First-principles data

Ca2SnHfO6 (P4mm) | DFT (PBEsol) | formation energy: -2.75 eV/atom
Y2O3 (R-3c) | SevenNet-l3i5 (machine-learned potential) | formation energy: -3.51 eV/atom [experiment: Y2O3 (Ia-3): formation enthalpy -1900 kJ/mol (298 K)]
In2TeSe (Cm) | PBE+D3(BJ) | formation energy: -0.36 eV/atom
VO2(B) | DFT (r2SCAN) (remark: doubtful: it includes the strain energy of another functional's geometry) | formation energy: -2.63 eV/atom [experiment: V2O4 (alpha, P21/c): formation enthalpy -1427.2 kJ/mol (298 K)]
alpha-TiNI | MACE-MPA-0 (machine-learned potential) (remark: doubtful: it includes the strain energy of another functional's geometry) | formation energy: -1.26 eV/atom
Si4 V1 W1 (#65) | PET-OMAD-S (machine-learned potential) | formation energy: -0.50 eV/atom
Hf2CN (R-3m) | PET-OMAD-S (machine-learned potential) | formation energy: -1.56 eV/atom
collapsed tetragonal CaFe2As2 (I4/mmm) | SevenNet-l3i5 (machine-learned potential) | formation energy: -0.57 eV/atom
BaSr2Zr2SnO9 (Cmmm) | MACE-MPA-0 (machine-learned potential) | formation energy: -3.02 eV/atom
Bi2 Br1 Cd2 I1 S4 (#8) | DFT (LDA) (remark: doubtful: it includes the strain energy of another functional's geometry) | formation energy: -0.67 eV/atom
Ag1 As1 Bi1 I1 (#156) | DFT (PBE) | formation energy: -0.14 eV/atom
chalcopyrite CuInTe2 | DFT (PBE) | formation energy: -0.28 eV/atom [experiment: formation enthalpy -107.1 kJ/mol]
Bi1 Ga1 Ni1 Zn1 (#156) | DFT (LDA) | formation energy: -0.08 eV/atom
Ca3WO6 (P21/c) | DFT (PBEsol) | formation energy: -2.91 eV/atom [experiment: formation enthalpy -2933 kJ/mol (298 K)]
rock-salt AgCl (#225) | r²SCAN+rVV10 (remark: doubtful: it includes the strain energy of another functional's geometry) | formation energy: -0.65 eV/atom [experiment: formation enthalpy -127.07 kJ/mol (cerargyrite, 298 K)]
Ga1 Si1 Th1 (#119) | DFT (r2SCAN) | formation energy: -0.65 eV/atom
Se4 Sn1 Ta1 (#10), 2D sheet, layer count 1 | PBE+D3(BJ) | formation energy: -0.43 eV/atom
In6Se5S (Cm), sheet, 1 layer | rev-vdW-DF2 | formation energy: -0.45 eV/atom
Bi2Sb2SeSTe4, sheet | DFT (PBEsol) | formation energy: -0.21 eV/atom
IrPtPd2Si4 (Pm) | r²SCAN+SOC (remark: doubtful: it includes the strain energy of another functional's geometry) | formation energy: -0.64 eV/atom
ordered Al0.5Ga0.5Cl3 (#5) | DFT (LDA) | formation energy: -1.66 eV/atom
Ge2 Sb1 Sc1 Te5 (#156) | DFT (r2SCAN) (remark: doubtful: it includes the strain energy of another functional's geometry) | formation energy: -0.43 eV/atom
La1 Nd1 O3 (#156) | MACE-MPA-0 (machine-learned potential) | formation energy: -3.55 eV/atom
AlN (F-43m) | DFT (PBE) | formation energy: -1.37 eV/atom [experiment: AlN (P63mc): formation enthalpy -80 kcal/mol (291 K)]